- NiIrO4(010) slab in Cmmm, no. 65: RPBE adsorption energy of OH calculated with the RPBE functional 1.54 eV, adsorption energy of OOH calculated with the RPBE functional 4.80 eV, RPBE adsorption energy difference (OH minus OOH) -3.262 eV
- KPt2Te3 in R-3m, (0001) surface: RPBE (remark: relaxed again to a c axis 10% longer than its try's) adsorption energy of OH calculated with the RPBE functional 1.20 eV, adsorption energy of OOH calculated with the RPBE functional 4.32 eV, RPBE adsorption energy difference (OH minus OOH) -3.117 eV